Computed values

Task: estimate the PET-OMat-S (machine-learned potential) result for TaSiC2 (P3m1) (P3m1 order with 12% unlike pairs).
Answer: relative energy vs. P63mc ordering -128.7 meV atom⁻¹

Task: estimate the DFT-PBE result for MgZn2O3 (P3m1, #156) (P3m1-type order, 17% pairs of dissimilar atoms).
Answer: relative energy vs. P63mc ordering 2.192 meV atom⁻¹